Simulation summary

We ran r²SCAN on Mg3Pd2Sn (#65) and found that its width of the hyperbolic region is 0.00 eV and its average interband contribution to Im(ε) in the 800–2500 nm range is 32.